First-principles data

Q: What does HSE06 give for Mg2CdZnTeSe3 (Pmm2)?
A: The heat of formation is -1.0 eV per atom.